## Hf3TaAl2C2 in P-3m1, P-3m1 order with 17% unlike pairs
r2SCAN results
computed energy gap: 0.00 eV

## Nb2TaN3 in I4/mmm, tetragonal
PBEsol results
computed energy gap: 0.00 eV